DFT results

Crystal, Space group, Case, Functional, Remark, Result
beta-MoGe2, I4/mmm, +1% biaxial strain in the (001) plane, PW91, -, density of states N(E) averaged over approximately EF ± 0.2 eV 0.244 states/eV per atom; avg. Fermi velocity vF 3.697 10⁵ m/s; ΔE vs. the undeformed cell 3.347 meV/atom; average of the two in-plane principal stresses (tension taken as positive) 3.454 GPa
monoclinic TaPt₂Se₄Te₂, C2/m, -, PBE, -, density of states N(E) averaged over approximately EF ± 0.2 eV 0.681 states/eV per atom
cubic K₂PbCuCl₆, Fm-3m, P = 0.5 GPa, r2SCAN, doubtful, density of states N(E) averaged over approximately EF ± 0.2 eV 0.174 states/eV per atom
orthorhombic CoNi₂Cu₃, Pmmm, "ε = -3% along [010], all other strain components zero", LDA (VWN), -, density of states N(E) averaged over approximately EF ± 0.2 eV 0.835 states/eV per atom; spin polarization P close to the Fermi level -55.30 %; largest on-site spin moment 1.676 μ_B